{"formula": "Sc₂AlBi₃", "sg": "P6̄m2, No. 187", "xc": "rSCAN", "computed band gap [eV]": 0.00}